MACE-MPA-0+D3(BJ) (machine-learned potential) gives monoclinic Ba2Ag2Bi2Se5S (Pm, #6) a heat of formation of -0.9 eV atom⁻¹. N12 gives monoclinic MgZnSi2Sb2P2 (C2, #5) a heat of formation of -0.1 eV atom⁻¹. r²SCAN gives monoclinic Ag4HfTe3S (Cm, #8) a heat of formation of -0.4 eV atom⁻¹. PBEsol gives AuAlTe2 (I-42d) a heat of formation of -0.2 eV atom⁻¹. WC gives tetragonal AgGaSe2 (P42/m, #84) a heat of formation of -0.3 eV atom⁻¹. In the lab, AgGaSe2 (I-42d) shows a formation enthalpy of -239.4 kJ/mol (298 K, EMF). PBEsol gives trigonal HfWSi2C4 (P3m1, #156) a heat of formation of 0.1 eV atom⁻¹. PBEsol predicts that K2NiF4-type Rb2ZnF4 has a heat of formation of -2.6 eV atom⁻¹. PET-OMat-S (machine-learned potential) predicts that monoclinic TaMoIr10 (C2/m, #12) has a heat of formation of -0.3 eV atom⁻¹. r²SCAN predicts that trigonal Li2SrPbP2 (P-3m1, #164) has a heat of formation of -0.7 eV atom⁻¹. vdW-DF3-opt2 gives rhombohedral CdHg2Zn2Se5 (R3m, #160) a heat of formation of -0.4 eV atom⁻¹. PBEsol+D3 gives triclinic Cd2Mg3ZnTe6 (P1, #1) a heat of formation of -0.5 eV atom⁻¹. RPA@r²SCAN predicts that tetragonal Hf4PtPd (P4/mmm, #123) has a heat of formation of -0.6 eV atom⁻¹. HSE06+D3(BJ) predicts that monoclinic HfTi3S3Se5 (Pm, #6) (remark: doubtful: it includes the strain energy of another functional's geometry) has a heat of formation of -1.4 eV atom⁻¹. SevenNet-l3i5 (machine-learned potential) gives tetragonal Ti4Zn (I4/mmm, #139) a heat of formation of -0.1 eV atom⁻¹. BEEF-vdW predicts that rhombohedral CdGa4P4Se (R3m, #160) has a heat of formation of -0.4 eV atom⁻¹. r²SCAN predicts that rhombohedral C5Sb4 (R3c, #161) (remark: doubtful: it includes the strain energy of another functional's geometry) has a heat of formation of 1.4 eV atom⁻¹.